crystal & space group & case & theory & result \\
\hline
Ti$_{2}$TaMoSi$_{4}$ & Pmm2, no. 25 & +1.5% (001) biaxial strain, out-of-plane dimension fixed & WC & DOS near E$_{F}$ (about ±0.2 eV) 0.487 states/eV per atom \\
Al$_{2}$PAs & P3m1, no. 156 & - & GW (G0W0 from PBE) & calculated min. direct gap 2.587 eV \\